First-principles data

When Nb diffusion in bulk hcp Ru is calculated with DFT (PBEsol) (remark: the same calculation in r2SCAN missed its lab check), the E$_m$ of the Nb–vacancy complex on Ru sites is 2.44 eV.